Computed values

interstitial hydrogen close to the interface between Al2O3 and Al0.25Ga0.75N(0001), a-Al2O3 on Ga-face Al0.25Ga0.75N(0001), interface 1, 2.4 Å into the a-Al2O3, 1 O neighbours for q = +1, 3 Al for q = -1 by DFT (r2SCAN) (remark: one site in one model; shallow levels aren't counted; its depth differs with its charge) → stable defect charge at EF − EV = 0, with EV that of Al0.25Ga0.75N 1 e, equilibrium charge state with EF at the conduction band edge of Al0.25Ga0.75N -1 e
vacant N site near the interface of Si3N4 on both polar faces of Al0.25Ga0.75N, 0.8 Å deep in Al0.25Ga0.75N from interface 2, the N-polar (000-1) face of Al0.25Ga0.75N in contact with Si3N4, coordinated by 3 Ga and 1 Si by DFT (r2SCAN) (remark: one site in one model; shallow levels aren't counted) → stable defect charge at EF − EV = 0, with EV that of Al0.25Ga0.75N 3 e, equilibrium charge state with EF at the conduction band edge of Al0.25Ga0.75N -1 e